Calculated properties

monoclinic AgZrO(PO4) (space group C2/c); DFT-r2SCAN; m_h* at 3° from [101] 7.1 m0; m_h* at 7° from [10−1] 11 m0; hole eff. mass (b direction) 25 m0
orthorhombic BaSrFe4O8 (space group Imm2); r2SCAN+U; m_h* along a 2.3 m0; hole eff. mass (b direction) 3.6 m0; c-axis hole mass m_h,c 12 m0
monoclinic (C10H10N2I)(PF6) (space group C2/m); r2SCAN+rVV10; m_h* along a 0.73 m0; hole eff. mass (b direction) 3.1 m0
monoclinic KPbMnCl6 (space group C2/c); r2SCAN+U+rVV10; effective mass of holes at 27° to the a-axis 3.0 m0; hole eff. mass (b direction) 5.0 m0; hole effective mass along [101] 5.5 m0
triclinic CH2N6O2 (space group P-1); r2SCAN+rVV10; hole effective mass at 12° from the normal to the ab plane 23 m0
tetragonal La2Hf2O5Se2 (space group I4/mmm); DFT-r2SCAN; m_h (∥ ab) 0.47 m0
rhombohedral MgTe (space group R3m); r2SCAN+rVV10; m_h (∥ ab) 1.5 m0; c-axis hole mass m_h,c 1.2 m0
rhombohedral KSc3Cr2O8(OH)6 (space group R-3m); DFT-r2SCAN; m_h (∥ ab) 1.9 m0; c-axis hole mass m_h,c 11 m0
orthorhombic KZnPuTe3 (space group Cmcm); r2SCAN+rVV10; c-axis hole mass m_h,c 0.23 m0; m_h* along a 0.95 m0; hole eff. mass (b direction) 1.9 m0
KCu2NbSe4 (space group Ama2); r2SCAN+rVV10; m_h* along a 0.61 m0; hole eff. mass (b direction) 2.1 m0; c-axis hole mass m_h,c 2.5 m0
tetragonal MgFeRhO4 (space group P4_122); r2SCAN+U; m_h (∥ ab) 3.1 m0; c-axis hole mass m_h,c 5.0 m0
monoclinic RbCrP2Se3S4 (space group C2); r2SCAN+rVV10; m_h* at 6° from [101] 1.2 m0; m_h* at 23° from [10−1] 14 m0; hole eff. mass (b direction) 25 m0